Formula, System, Theory, Shortest N(adsorbate)-Hf(surface) bond length [Å], Shortest Hf(adsorbate)-O(surface) bond length [Å], "Shortest H-bond distance r(H···N), surface O-H donor [Å]", Maximum adsorption-induced Hf–N bond length change [Å], Maximum adsorption-induced C–N bond length change [Å], Maximum adsorption-induced C–H bond length change [Å]
"Hf(NEtMe)4 adsorbed on hydroxylated monoclinic HfO2(-111), with 2.3 terminal OH and 2.3 bridging OH per nm²", molecularly adsorbed at 0.76 per nm², r²SCAN+rVV10, 2.38, 2.15, 1.92, 0.320, 0.045, -0.019